DFT results

[PBE+D3(BJ)] ZrNbS₃Te in P3m1, no. 156: lattice parameter a = 3.427 Å, c lattice constant = 12.48 Å